{"compound": "body-centered cubic Mg", "method": "RPBE", "remark": "the lattice has imaginary phonons at 295 K in one or more functionals", "unit-cell parameter a [Å]": 3.617}
{"compound": "c-Si", "system": "Sc interstitial (Sc_{i}), charge +2, spin 1/2, about C3v symmetry, nucleus: Si with 4 Si at 2.33 to 2.35 Å, 4.82 Å from the atom with the most spin", "method": "HSE06", "remark": "the isotropic part lacks core polarization", "²⁹Si HFC A_xx (principal value of smallest magnitude) [MHz]": -19.0, "intermediate-magnitude principal value of the ²⁹Si hyperfine tensor [MHz]": -19.1, "²⁹Si principal hyperfine coupling constant of largest magnitude [MHz]": -19.1}
{"compound": "AlN(0001) slab in which three of every four top aluminum atoms carry NH2 and the fourth carries NH3", "system": "tetraisopropoxohafnium adsorbed, 10 Pa gas pressure, 1.00 nm² cell", "method": "transition-state theory on rev-vdW-DF2//r²SCAN+rVV10", "remark": "not checked against measurements; crowded by its periodic images; the polar slab has an unscreened field", "log10(equilibrium coverage) of the molecularly adsorbed species at 250 °C, as a fraction of sites and with reactions neglected": -6.8}
{"compound": "gaseous As2H4", "system": "name: diarsane", "method": "r²SCAN-D4//ωB97X-D3(BJ)", "adiabatic ionisation energy [eV]": 8.68}
{"compound": "gaseous IrBr(CO)⁻", "system": "anion of: bromo(carbonyl)iridium", "method": "ωB97M-V//ωB97X-D3(BJ)", "lowest-energy spin multiplicity": 2}
{"compound": "Cu on Te's site in free-standing monolayer 2H-MoTe2", "method": "HSE06", "remark": "such sites, shapes and spins missed their lab check", "total magnetic moment (spin only) in charge state -1 [μB]": 2, "Cu–Mo bond length to the nearest neighbor (q = -1) [Å]": 2.62, "Bader net charge on copper in charge state -1 [e]": -0.07}
{"compound": "V_O + 2 H near the a-Al2O3/a-InGaZn4O7 interface", "system": "0.2 Å into the a-Al2O3 from interface 1", "method": "HSE06", "remark": "one site in one model; a nearby site is lower; a lower state of another sort isn't counted; a lower structure may be missing; its depth differs with its charge; not checked against measurements", "binding energy against dissociation into 2 free H atoms (positive = bound), with charge +2 conserved [eV]": 5.50, "E_b relative to 2 free H atoms (positive if bound), E_F at the CBM of a-InGaZn4O7 [eV]": 5.50}
{"compound": "HF adsorbed on Mo(111)", "method": "r²SCAN+rVV10//rev-vdW-DF2", "remark": "the same calculation in rev-vdW-DF2 missed its lab check", "chemisorption or physisorption energy (negative if bound) [eV]": -0.64}